We ran r2SCAN with half a core hole on a random O atom in In-Ga-Zn oxide (amorphous, 10:1:1 metal atomic ratio) (without defects) (remark: such values missed their lab check; a learned potential made the glass) and found that its site-to-site scatter of the normalized first moment of the O K-edge absorption spectrum (1σ, 32 sites) is 0.33 eV, its normalized first moment of the O K-edge XAS (528 to 548 eV, 1 eV broadening, aligned to the measured ZnO peak), averaged across the 3 sites with bonds to 2 In and 1 Ga is 538.43 eV, its site-averaged O K-edge XANES centroid for O coordinated by 3 In (9 sites, range 528–548 eV, broadening 1 eV, aligned to the experimental ZnO peak) is 538.27 eV, its normalized first moment of the O K-edge XAS (528 to 548 eV, 1 eV broadening, aligned to the measured ZnO peak), averaged across the 5 sites with bonds to 3 In and 1 Ga is 538.73 eV, its normalized first moment of the O K-edge XAS (528 to 548 eV, 1 eV broadening, aligned to the measured ZnO peak), averaged across the 4 sites with bonds to 3 In and 1 Zn is 538.35 eV and its site-averaged O K-edge XANES centroid for O coordinated by 4 In (8 sites, range 528–548 eV, broadening 1 eV, aligned to the experimental ZnO peak) is 538.38 eV.

When a random O atom in In-Ga-Zn oxide (amorphous, 1:1:4 metal atomic ratio) (without defects) is calculated with r2SCAN with a full core hole (remark: such values missed their lab check; a learned potential made the glass), the site-to-site scatter of the normalized first moment of the O K-edge absorption spectrum (1σ, 32 sites) is 0.29 eV, the normalized first moment of the O K-edge XAS (528 to 548 eV, 1 eV broadening, aligned to the measured ZnO peak), averaged across the 6 sites with bonds to 1 Ga and 2 Zn is 538.62 eV, the normalized first moment of the O K-edge XAS (528 to 548 eV, 1 eV broadening, aligned to the measured ZnO peak), averaged across the 4 sites with bonds to 1 Ga and 3 Zn is 538.79 eV, the E_centroid (O K-edge XAS, 528–548 eV, 1 eV broadening, calibrated to expt. ZnO peak, avg. of the 4 sites bonded to 1 In + 1 Ga + 1 Zn) is 538.51 eV, the normalized first moment of the O K-edge XAS (528 to 548 eV, 1 eV broadening, aligned to the measured ZnO peak), averaged across the 4 sites with bonds to 1 In and 3 Zn is 538.60 eV and the site-averaged O K-edge XANES centroid for O coordinated by 4 Zn (4 sites, range 528–548 eV, broadening 1 eV, aligned to the experimental ZnO peak) is 538.69 eV.